AlB$_{5}$N$_{6}$ (space group #146) (P = 4 GPa) was studied in GGA-PBEsol, where its ΔV/V$_{0}$ equals -1.164 %.

Within PET-OMAD-S+D3(BJ) (machine-learned potential), Sr2BiTaO6 (space group R-3) (+1% biaxial strain in the (0001) plane) is found to have an E$_{strain}$ of 2.629 meV atom⁻¹ and a ⟨σ$_{∥}$⟩ (tension positive) of 2.905 GPa.

BaSrTi2O6 (space group Fm-3m) (+4.5% shear strain between [110] and [001]) was studied in GGA-PBE, where its reciprocal of the direction-averaged inverse hole effective mass equals 1.233 m₀, its E$_{strain}$ equals 9.240 meV atom⁻¹ and its τ$_{shear}$ equals 5.198 GPa.

Within GGA-PBEsol, In$_{3}$GaN$_{4}$ (space group #6) is found to have a bulk modulus K of 145 GPa.